Fe$_{7}$O$_{12}$Sb (space group Cm, #8) by PBE+U => length of lattice vector a 10.62 Å, lattice constant b 7.610 Å, c 7.568 Å, conventional-cell β 134.3 °
Pt (space group Fm-3m) by GGA-PBEsol => length of lattice vector a 3.917 Å, calculated density 21.57 g/cc, ⟨d$_{NN}$⟩ 2.770 Å; vs experiment: a = 3.923 Å (face-centered cubic), density = 21450 kg/m³, or 21.45 g/cm³ (cubic, 293 K)